First-principles data

Compound, Space group, Case, Theory, Remark, Isotropic component of the ¹⁷⁷Hf hyperfine tensor [MHz], Axial hyperfine constant b of hafnium-177 with A∥ = a + 2b [MHz]
HfO2, Pca21, "interstitial H next to interstitial O, charge 0, spin 1/2, about C1 symmetry, nucleus: Hf with 7 O at 2.09 to 2.21 Å, 3.6 Å from the atom with the most spin", r²SCAN on HSE06 geometries, this charge is never the stable one; the electron may be partly the host's own; the isotropic part lacks core polarization, -12.7, 0.72
HfZrO4, Pc, "vacancy of Zr, polar orthorhombic phase, Hf and Zr in alternate (001) planes, charge -1, spin 1/2, about C1 symmetry, nucleus: Hf with 7 O at 2.06 to 2.38 Å, 3.23 Å from the atom with the most spin", DD-PBE0 on HSE06 geometries, the state is in doubt; the isotropic part lacks core polarization, -5.23, -0.12